HgCd2S3 (Cc), substitutional phosphorus impurity at the sulfur site by the study of a defect (r2SCAN+rVV10, against HSE06's band edges) -> ΔE_f of the defect at midgap under optimal growth conditions for its formation 1.62 eV